With r²SCAN+rVV10 with HSE06 band edges, we obtain for chrome carbide (001) [Pnma] on cadmium selenide (10-10) [P6_3mc] (remark: this method failed a lab check: a barrier's change between two metals on one substrate) an n-type barrier height of 0.0509 eV and a p-type barrier height of 1.41 eV. With r²SCAN+rVV10, we obtain for Cc Cu2GeSe3(010) on F-43m CdTe(110) an ideal work of separation of 0.365 J m-2, a smallest cross-interface atomic separation of 2.56 Å and an interfacial dipole energy of 0.283 eV.